DFT results

compound & symmetry & system & experimental value & method & formation energy [eV per atom] \\
\hline
Sc2Te3 & R-3c & no spin & - & r²SCAN+rVV10 & -1.41 \\
CuIn5Sr & No. 100 & - & - & DFT (r2SCAN) & -0.30 \\
Cu2NbO3 & P-1 & - & - & DFT (r2SCAN) & -1.77 \\
FO4Sn2V & No. 14 & - & - & r²SCAN+rVV10 & -2.18 \\
Be3O12Sc2Th3 & No. 230 & - & - & DFT (r2SCAN) & -3.58 \\
O12Ti6V & No. 1 & - & - & hybrid DFT (HSE06) & -3.07 \\
Zn3In2O4 & R-3m & - & - & DFT (r2SCAN) & -1.42 \\
FeO5PdSb & No. 10 & - & - & r²SCAN+U+rVV10 & -1.38 \\
TbH3 & Pm-3n & - & - & DFT (r2SCAN) & -0.66 \\
GeTe & R-3m & - & GeTe (R3m): formation enthalpy = -7.8 kcal/mol (298 K) & vdW-DF-cx & -0.08 \\
AuMoN & No. 164 & - & - & DFT (r2SCAN) & 0.02 \\
Co3HfMn3Ni & No. 166 & - & - & OFR2 & -0.20 \\
AgInSe4Zn2 & No. 164 & - & - & r²SCAN+rVV10 & -0.63 \\
Sr2PbHf6O16 & R-3 & - & - & hybrid DFT (HSE06) & -3.21 \\
BaF8O2V2 & No. 2 & - & - & hybrid DFT (HSE06) & -3.15 \\
NiRh3Al4 & I4/mmm & - & - & DFT (r2SCAN) & -1.01 \\
Bi2Hg3P4 & No. 8 & - & - & r²SCAN+rVV10 & 0.03 \\
AuO2PSr3 & No. 25 & - & - & DFT (r2SCAN) & -2.06 \\
Co2NbSi & Cm & - & - & DFT (r2SCAN) & -0.41 \\
AlW3N5 & Pmn21 & - & - & DFT (r2SCAN) & -0.74 \\
LaNi8 & No. 166 & - & - & DFT (r2SCAN) & -0.05 \\
O5Sc2Sn & No. 14 & no spin & - & r²SCAN+rVV10 & -3.10 \\
Ag5HgTi & No. 99 & - & - & DFT (r2SCAN) & -0.03 \\
B2Fe2IrMn & No. 109 & - & - & DFT (r2SCAN) & -0.29 \\